{"formula": "wurtzite AlN with Ca replacing Al at the 180° domain wall on (10-10)", "case": "the zigzag inversion boundary IDB*, charge -1, one defect per 185 Å² of wall", "xc": "r2SCAN on r2SCAN+rVV10 geometries", "remark": "not checked against measurements; uncorrected for its images' field, which can attract the wall", "E_b to the domain wall (positive if attractive) [eV]": 0.136, "absolute energy difference between the two domains [eV]": 0.000}
{"formula": "Sn_Nb at the 180° (11-20) DW in R3c-LiNbO₃", "case": "the Y wall, charge -1, defect at (0, 0, 0) of the non-polar parent's rhombohedral cell, one defect per 82 Å² of wall", "xc": "PBEsol on r2SCAN+rVV10 geometries", "remark": "not checked against measurements; uncorrected for its images' field, which can attract the wall", "E_b to the domain wall (positive if attractive) [eV]": 0.115, "absolute energy difference between the two domains [eV]": 0.001}
{"formula": "wurtzite AlN with Hf replacing Al at the 180° domain wall on (10-10)", "case": "the zigzag inversion boundary IDB*, at +4% biaxial strain across the polar axis, charge +1, one defect per 94 Å² of wall", "xc": "r2SCAN+rVV10", "remark": "not checked against measurements; uncorrected for its images' field, which can attract the wall", "E_b to the domain wall (positive if attractive) [eV]": 0.114, "absolute energy difference between the two domains [eV]": 0.000}
{"formula": "Er in place of Hf at the 180° domain wall on (010) in polar orthorhombic (Pca21) Hf0.5Zr0.5O2", "case": "with the tetragonal pattern reversed and the polar layers in register, which is locally Pbca, cations ordered in planes that alternate along c, charge -1, defect at (0, 0, 0) of the non-polar parent's cell, one defect per 53 Å² of wall", "xc": "HSE06 on r2SCAN+rVV10 geometries", "remark": "not checked against measurements; uncorrected for its images' field, which can attract the wall", "E_b to the domain wall (positive if attractive) [eV]": 0.046, "absolute energy difference between the two domains [eV]": 0.001}
{"formula": "(B_Al + Sc_Al) pair at the 180° (11-20) DW in wz-AlN", "case": "the armchair inversion boundary, charge 0, defect at (0.333, 0.667, 0) and (-0.333, 0.333, -0.5) of the non-polar parent's cell, one defect per 107 Å² of wall", "xc": "r2SCAN on r2SCAN+rVV10 geometries", "remark": "not checked against measurements", "E_b to the domain wall (positive if attractive) [eV]": 0.101, "absolute energy difference between the two domains [eV]": 0.095}
{"formula": "V_O point defect at the 180° DW on (010) in o-Hf₀.₅Zr₀.₅O₂ (Pca2_1)", "case": "with the tetragonal pattern reversed and the polar layers in register, which is locally Pbca, cations ordered in planes that alternate along c, at +1% biaxial strain across the polar axis, charge +2, defect at (0.25, 0.25, 0.25) of the non-polar parent's cell, 4-fold O site, one defect per 53 Å² of wall", "xc": "LDA on r2SCAN+rVV10 geometries", "remark": "not checked against measurements; uncorrected for its images' field, which can attract the wall", "E_b to the domain wall (positive if attractive) [eV]": -0.001, "absolute energy difference between the two domains [eV]": 0.088}
{"formula": "Gd in place of Hf paired with a vacancy of O at the 180° domain wall on (010) in polar orthorhombic (Pca21) HfO2", "case": "with the tetragonal pattern reversed and the polar layers in register, which is locally Pbca, charge +1, defect at (0, 0, 0) and (0.25, -0.25, 0.25) of the non-polar parent's cell, 3-fold O site, one defect per 53 Å² of wall", "xc": "r2SCAN on r2SCAN+rVV10 geometries", "remark": "not checked against measurements; uncorrected for its images' field, which can attract the wall", "E_b to the domain wall (positive if attractive) [eV]": 0.043, "absolute energy difference between the two domains [eV]": 0.000}
{"formula": "Sr in place of Hf paired with a vacancy of O at the 180° domain wall on (010) in polar orthorhombic (Pca21) HfO2", "case": "with the tetragonal pattern kept and the polar layers in register, charge 0, defect at (0, 0, 0) and (0.25, -0.25, 0.25) of the non-polar parent's cell, 3-fold O site, one defect per 53 Å² of wall", "xc": "LDA on r2SCAN+rVV10 geometries", "remark": "not checked against measurements; the defect partly reverses its neighbours; the defect changes its form as the wall passes; a layer can be half reversed, so the wall's places are only nominal", "E_b to the domain wall (positive if attractive) [eV]": 0.593}
{"formula": "V_O at a (100) 180° domain wall in tetragonal BaTiO₃", "case": "with a and b clamped to SrTiO3, charge +2, defect at (0.5, 0.5, 0) of the non-polar parent's cell, one defect per 65 Å² of wall", "xc": "HSE06 on r2SCAN+rVV10 geometries", "remark": "not checked against measurements; the defect partly reverses its neighbours; uncorrected for its images' field, which can attract the wall", "E_b to the domain wall (positive if attractive) [eV]": 0.035, "absolute energy difference between the two domains [eV]": 0.001}
{"formula": "Al in place of Zr paired with a vacancy of O at the 180° domain wall on (010) in polar orthorhombic (Pca21) ZrO2", "case": "with the tetragonal pattern reversed and the polar layers in register, which is locally Pbca, charge +1, defect at (0, 0, 0) and (0.25, -0.25, -0.25) of the non-polar parent's cell, 3-fold O site, one defect per 54 Å² of wall", "xc": "r2SCAN+rVV10", "remark": "not checked against measurements; the defect partly reverses its neighbours; uncorrected for its images' field, which can attract the wall", "E_b to the domain wall (positive if attractive) [eV]": -0.006, "absolute energy difference between the two domains [eV]": 0.446}
{"formula": "Y_Hf + V_O complex at the (110)-plane 180° domain wall in Pca2₁ orthorhombic HfO₂", "case": "with the tetragonal pattern reversed and the polar layers in register, charge +1, defect at (0, 0, 0) and (0.25, -0.25, 0.25) of the non-polar parent's cell, 3-fold O site, one defect per 73 Å² of wall", "xc": "r2SCAN on r2SCAN+rVV10 geometries", "remark": "not checked against measurements; uncorrected for its images' field, which can attract the wall", "E_b to the domain wall (positive if attractive) [eV]": 1.110, "absolute energy difference between the two domains [eV]": 0.001}
{"formula": "Ba in place of Hf at the 180° domain wall on (010) in polar orthorhombic (Pca21) Hf0.5Zr0.5O2", "case": "with the tetragonal pattern reversed and the polar layers in register, which is locally Pbca, cations ordered in planes that alternate along c, charge -2, defect at (0, 0, 0) of the non-polar parent's cell, one defect per 53 Å² of wall", "xc": "r2SCAN+rVV10", "remark": "not checked against measurements; uncorrected for its images' field, which can attract the wall", "E_b to the domain wall (positive if attractive) [eV]": 0.167, "absolute energy difference between the two domains [eV]": 0.000}
{"formula": "wurtzite AlN with Mn replacing Al at the 180° domain wall on (10-10)", "case": "the zigzag inversion boundary IDB*, charge -1, one defect per 93 Å² of wall", "xc": "PBEsol on r2SCAN+rVV10 geometries", "remark": "not checked against measurements; uncorrected for its images' field, which can attract the wall", "E_b to the domain wall (positive if attractive) [eV]": 0.040, "absolute energy difference between the two domains [eV]": 0.000}
{"formula": "two Sc atoms substituting for Al, paired, at the 180° domain wall on (10-10) in wurtzite AlN", "case": "the zigzag inversion boundary IDB*, charge 0, defect at (0.333, 0.667, 0) and (-0.333, 0.333, 0.5) of the non-polar parent's cell, one defect per 93 Å² of wall", "xc": "r2SCAN+rVV10", "remark": "not checked against measurements", "E_b to the domain wall (positive if attractive) [eV]": 0.045, "absolute energy difference between the two domains [eV]": 0.000}
{"formula": "proton bound to O at the 180° domain wall on (11-20) in R3c LiTaO3", "case": "the Y wall, charge +1, defect at (0.25, 0.625, 0.875) of the non-polar parent's rhombohedral cell, one defect per 81 Å² of wall", "xc": "r2SCAN+rVV10", "remark": "not checked against measurements; a deeper place may be missing; uncorrected for its images' field, which can attract the wall", "E_b to the domain wall (positive if attractive) [eV]": 0.090}
{"formula": "wurtzite GaN with Lu replacing Ga at the 180° domain wall on (10-10)", "case": "the zigzag inversion boundary IDB*, charge 0, one defect per 99 Å² of wall", "xc": "LDA on r2SCAN+rVV10 geometries", "remark": "not checked against measurements", "E_b to the domain wall (positive if attractive) [eV]": 0.106, "absolute energy difference between the two domains [eV]": 0.000}
{"formula": "Sr-doped 180° (010) domain wall (Sr on the Zr site) in the polar orthorhombic Pca2_1 phase of ZrO₂", "case": "with the tetragonal pattern kept and the polar layers in register, charge -2, defect at (0, 0, 0) of the non-polar parent's cell, one defect per 54 Å² of wall", "xc": "r2SCAN on r2SCAN+rVV10 geometries", "remark": "not checked against measurements; the periodic cell distorts the wall's potential step; the wall slides freely from some places; uncorrected for its images' field, which can attract the wall", "E_b to the domain wall (positive if attractive) [eV]": 0.178}
{"formula": "wurtzite AlN with Li replacing Al at the 180° domain wall on (11-20)", "case": "the armchair inversion boundary, charge -2, one defect per 107 Å² of wall", "xc": "LDA on r2SCAN+rVV10 geometries", "remark": "not checked against measurements; uncorrected for its images' field, which can attract the wall", "E_b to the domain wall (positive if attractive) [eV]": 0.136, "absolute energy difference between the two domains [eV]": 0.000}
{"formula": "vacant N site at the (10-10)-oriented 180° domain wall in w-AlN", "case": "the zigzag inversion boundary IDB*, charge +3, one defect per 93 Å² of wall", "xc": "r2SCAN+rVV10", "remark": "not checked against measurements; uncorrected for its images' field, which can attract the wall", "E_b to the domain wall (positive if attractive) [eV]": 0.549, "absolute energy difference between the two domains [eV]": 0.000}
{"formula": "wurtzite AlN with P replacing N at the 180° domain wall on (10-10)", "case": "the zigzag inversion boundary IDB*, charge 0, one defect per 93 Å² of wall", "xc": "HSE06 on r2SCAN+rVV10 geometries", "remark": "not checked against measurements", "E_b to the domain wall (positive if attractive) [eV]": 0.030, "absolute energy difference between the two domains [eV]": 0.000}
{"formula": "Si_Hf + V_O complex at the (010)-plane 180° domain wall in Pca2₁ orthorhombic HfO₂", "case": "with the tetragonal pattern reversed and the polar layers in register, which is locally Pbca, charge 0, defect at (0, 0, 0) and (0.25, -0.25, 0.25) of the non-polar parent's cell, 3-fold O site, one defect per 53 Å² of wall", "xc": "LDA on r2SCAN+rVV10 geometries", "remark": "not checked against measurements", "E_b to the domain wall (positive if attractive) [eV]": 0.053, "absolute energy difference between the two domains [eV]": 0.001}
{"formula": "N in place of O at the 180° domain wall on (010) in polar orthorhombic (Pca21) Hf0.5Zr0.5O2", "case": "with the tetragonal pattern kept and the polar layers in register, cations ordered in planes that alternate along c, charge -1, defect at (0.25, 0.75, 0.25) of the non-polar parent's cell, 3-fold O site, one defect per 53 Å² of wall", "xc": "PBEsol on r2SCAN+rVV10 geometries", "remark": "not checked against measurements; the wall slides freely from some places; the wall is held partway through a step, so it depends on the defects' spacing; uncorrected for its images' field, which can attract the wall", "E_b to the domain wall (positive if attractive) [eV]": 0.272}
{"formula": "W-doped 180° (010) domain wall (W on the Hf site) in the polar orthorhombic Pca2_1 phase of HfO₂", "case": "with the tetragonal pattern reversed and the polar layers in register, which is locally Pbca, charge +2, defect at (0, 0, 0) of the non-polar parent's cell, one defect per 53 Å² of wall", "xc": "r2SCAN+rVV10", "remark": "not checked against measurements; uncorrected for its images' field, which can attract the wall", "E_b to the domain wall (positive if attractive) [eV]": -0.009, "absolute energy difference between the two domains [eV]": 0.000}
{"formula": "Ti-doped 180° (010) domain wall (Ti on the Hf site) in the polar orthorhombic Pca2_1 phase of HfO₂", "case": "with the tetragonal pattern kept and the polar layers in register, charge 0, defect at (0, 0, 0) of the non-polar parent's cell, one defect per 53 Å² of wall", "xc": "LDA on r2SCAN+rVV10 geometries", "remark": "not checked against measurements", "E_b to the domain wall (positive if attractive) [eV]": 0.185, "absolute energy difference between the two domains [eV]": 0.001}
{"formula": "Y-doped 180° (010) domain wall (Y on the Hf site) in the polar orthorhombic Pca2_1 phase of Hf₀.₅Zr₀.₅O₂", "case": "with the tetragonal pattern kept and the polar layers in register, cations ordered in planes that alternate along c, at -2% biaxial strain across the polar axis, charge -1, defect at (0, 0, 0) of the non-polar parent's cell, one defect per 53 Å² of wall", "xc": "LDA on r2SCAN+rVV10 geometries", "remark": "not checked against measurements; the periodic cell distorts the wall's potential step; a lower state, in which the wall leaves or distant rows reverse, isn't counted; uncorrected for its images' field, which can attract the wall", "E_b to the domain wall (positive if attractive) [eV]": 0.372}
{"formula": "Zr in place of Hf at the 180° domain wall on (010) in polar orthorhombic (Pca21) HfO2", "case": "with the tetragonal pattern reversed and the polar layers in register, which is locally Pbca, charge 0, defect at (0, 0, 0) of the non-polar parent's cell, one defect per 53 Å² of wall", "xc": "r2SCAN on r2SCAN+rVV10 geometries", "remark": "not checked against measurements", "E_b to the domain wall (positive if attractive) [eV]": 0.001, "absolute energy difference between the two domains [eV]": 0.000}
{"formula": "Si in place of Hf at the head-to-tail 90° domain wall on (011) in polar orthorhombic (Pca21) Hf0.5Zr0.5O2", "case": "a twin that exchanges b and c, by the operation (a,c,b), cations ordered in planes that alternate along a, charge 0, defect at (0, 0, 0) of the non-polar parent's cell, one defect per 75 Å² of wall", "xc": "r2SCAN on r2SCAN+rVV10 geometries", "remark": "not checked against measurements; the wall slides freely from some places; the wall is held partway through a step, so it depends on the defects' spacing", "E_b to the domain wall (positive if attractive) [eV]": 0.602}
{"formula": "W_Ti at the 180° (100) domain wall in tetragonal PbTiO₃", "case": "with a and b clamped to SrTiO3, charge +2, defect at (0.5, 0.5, 0.5) of the non-polar parent's cell, one defect per 65 Å² of wall", "xc": "r2SCAN on r2SCAN+rVV10 geometries", "remark": "not checked against measurements; uncorrected for its images' field, which can attract the wall", "E_b to the domain wall (positive if attractive) [eV]": 0.039, "absolute energy difference between the two domains [eV]": 0.001}
{"formula": "B in place of Al at the 180° domain wall on (10-10) in wurtzite AlN", "case": "the zigzag inversion boundary IDB*, at +2% biaxial strain across the polar axis, charge 0, one defect per 93 Å² of wall", "xc": "LDA on r2SCAN+rVV10 geometries", "remark": "not checked against measurements", "E_b to the domain wall (positive if attractive) [eV]": 0.078, "absolute energy difference between the two domains [eV]": 0.000}
{"formula": "Fe in place of Ti paired with a vacancy of O at the 180° domain wall on (100) in tetragonal BaTiO3", "case": "with a and b clamped to SrTiO3, charge +1, defect at (0.5, 0.5, 0.5) and (0.5, 0.5, 0) of the non-polar parent's cell, one defect per 65 Å² of wall", "xc": "LDA on r2SCAN+rVV10 geometries", "remark": "not checked against measurements; the defect partly reverses its neighbours; uncorrected for its images' field, which can attract the wall", "E_b to the domain wall (positive if attractive) [eV]": 0.030, "absolute energy difference between the two domains [eV]": 0.026}
{"formula": "O in place of N at the 180° domain wall on (11-20) in wurtzite AlN", "case": "the armchair inversion boundary, charge +1, one defect per 107 Å² of wall", "xc": "PBEsol on r2SCAN+rVV10 geometries", "remark": "not checked against measurements; uncorrected for its images' field, which can attract the wall", "E_b to the domain wall (positive if attractive) [eV]": 0.109, "absolute energy difference between the two domains [eV]": 0.000}
{"formula": "Al-doped 180° (010) domain wall (Al on the Hf site) in the polar orthorhombic Pca2_1 phase of Hf₀.₅Zr₀.₅O₂", "case": "with the tetragonal pattern kept and the polar layers in register, cations ordered in planes that alternate along c, at -2% biaxial strain across the polar axis, charge -1, defect at (0, 0, 0) of the non-polar parent's cell, one defect per 53 Å² of wall", "xc": "PBEsol on r2SCAN+rVV10 geometries", "remark": "not checked against measurements; the periodic cell distorts the wall's potential step; a lower state, in which the wall leaves or distant rows reverse, isn't counted; uncorrected for its images' field, which can attract the wall", "E_b to the domain wall (positive if attractive) [eV]": 0.318}